| Crystal | Space group | Functional | Remark | Result | experiment |
|---|---|---|---|---|---|
| In5GaAs6 | C222 | GGA-PBEsol | - | Debye characteristic temperature from elastic data 247.2 K | - |
| CoAs2 (cobalt diarsenide) | P2_1/c | LDA | doubtful: the gap is so narrow that the bands may be crossed or inverted | computed E_gap 0.1 eV | band gap = 0.35 eV (thermal gap, approximate) |